Simulation summary

Within r²SCAN, a free-standing 3 nm thick (110) film of Ir (iridium) in Fm-3m (22 atomic layers) (remark: not checked against measurements) is found to have a formation energy per atom relative to the parent bulk crystal at 0 K of 0.186 eV/atom and an excess energy normalized by the nominal surface area at 0 K of 3.12 J/m^2.